rocksalt PbTe (Fm-3m)
functional: rev-vdW-DF2
polycrystalline P-wave velocity: 3.069 km/s
vt (polycrystal): 1.789 km/s
Debye temperature from elastic constants: 178.9 K
experiment: longitudinal speed of sound 2900 m/s (NaCl type), transverse speed of sound 1610 m/s (300 K, ultrasonic pulse-echo), Debye temperature 128 K

triclinic ordered RbAuI0.5Br2.5 (P1)
functional: PBEsol
polycrystalline P-wave velocity: 1.987 km/s
vt (polycrystal): 0.956 km/s
Debye temperature from elastic constants: 99.28 K

AsGa
functional: PBE+D3
polycrystalline P-wave velocity: 4.922 km/s
vt (polycrystal): 2.865 km/s
Debye temperature from elastic constants: 329.7 K
experiment: longitudinal speed of sound 5.24 km/s, transverse speed of sound 3.35 km/s (300 K), Debye temperature 344 K (0 K)

AsIn
functional: PBE
remark: doubtful
polycrystalline P-wave velocity: 3.719 km/s
vt (polycrystal): 1.878 km/s
Debye temperature from elastic constants: 202.6 K
experiment: longitudinal speed of sound 4.2 km/s, transverse speed of sound 2.35 km/s, Debye temperature 249 K (sphalerite)